First-principles data

Al2Ga2SbAs3 in Pmm2, orthorhombic, (001) in-plane biaxial strain of +1.5%; LDA; volume: 24.0 Å³ per atom
Cs2GeF2Cl4 in I4/mmm, tetragonal, (001) in-plane biaxial strain of +2%; SevenNet-l3i5 (machine-learned potential); volume: 30.6 Å³ per atom
Zr2NiSb in Amm2, orthorhombic; OFR2; volume: 19.4 Å³ per atom
Ti3PtB4 in Pmmm, orthorhombic; PET-OMat-S (machine-learned potential); volume: 10.3 Å³ per atom
Cd3Hg3S2Se4 in P-3m1, trigonal; PBEsol; volume: 21.6 Å³ per atom
Zn2SSe in P-4m2; LAK; volume: 22.0 Å³ per atom
ordered Sn0.25Si0.75 in P-3m1, trigonal, [0001] axis strained uniaxially by +1.5%; GFN1-xTB (tight binding); volume: 24.3 Å³ per atom
ordered Sc0.5In0.5N in P3m1, trigonal, [1-100] axis strained uniaxially by -3%; AM05; volume: 14.7 Å³ per atom